Calculations on Li₃GaH₆ [C2/m] with r2SCAN (remark: doubtful) yield a V/N of 8 Å³ per atom.
With r2SCAN, we obtain for CsKCuBrCl₆ [I-4m2] a V/N of 30 Å³ per atom.